Co$_{3}$RhSn$_{3}$Ge$_{3}$Te$_{6}$ (R$\bar{3}$); r2SCAN; rigidity modulus 57 GPa; Young's modulus E 138 GPa
LiMgPdSn-type MnFeCoSi; r2SCAN; rigidity modulus 133 GPa; Young's modulus E 335 GPa
Ba2PbTiO6 (Amm2); r2SCAN; rigidity modulus 70 GPa; Young's modulus E 174 GPa
SrCu$_{2}$InSn (P4/nmm); r2SCAN; rigidity modulus 29 GPa; Young's modulus E 75 GPa
ordered Sn$_{0.2}$Ge$_{0.8}$Te (R3m); r²SCAN+rVV10; rigidity modulus 26 GPa; Young's modulus E 63 GPa
Gd3GaO6 (Cmc21); r2SCAN; rigidity modulus 62 GPa; Young's modulus E 163 GPa
ordered Cd$_{0.5}$Zn$_{0.5}$As$_{2}$ (P4$_{1}$); r²SCAN+rVV10; rigidity modulus 28 GPa; Young's modulus E 71 GPa
Mg$_{2}$Nb$_{11}$Sb$_{3}$ (Pmm2); r²SCAN+rVV10; rigidity modulus 55 GPa; Young's modulus E 148 GPa
Na6ZnO4 (P63mc); r2SCAN; rigidity modulus 30.5 GPa; Young's modulus E 78.5 GPa
TaMoO$_{4}$ (I4$_{1}$md); r²SCAN+U; rigidity modulus 86 GPa; Young's modulus E 230 GPa
HfZrAl$_{5}$Si (Pmma); r2SCAN; rigidity modulus 81 GPa; Young's modulus E 195 GPa
Mg$_{2}$RuPtIn$_{2}$ (P4$_{2}$/nnm); r2SCAN; rigidity modulus 52 GPa; Young's modulus E 133 GPa
HfTaNb2 (Fm-3m); r2SCAN; rigidity modulus 35 GPa; Young's modulus E 98 GPa
Ba6SrBi3F8 (P4/mmm); r²SCAN+rVV10; rigidity modulus 24 GPa; Young's modulus E 61 GPa
In$_{3}$GeTe$_{4}$ (R$\bar{3}$m); r²SCAN+rVV10; rigidity modulus 17 GPa; Young's modulus E 47 GPa
V$_{6}$CoGa (P4/mmm); r2SCAN; rigidity modulus 68 GPa; Young's modulus E 173 GPa